Calculated properties

## one H atom filling a single Ru vacancy 2.1 Å beneath the Al/Ru-terminated (110) facet of RuAl, H in a side position in the vacancy, including vacancy formation
rev-vdW-DF2 results
h_H above the clean-surface top atomic plane: -2.13 Å
Δr(H) relative to the lattice site: 1.30 Å
d_min(H–Ru): 1.65 Å
QTAIM charge of H: -0.45 e
maximum displacement of the host atoms: 0.13 Å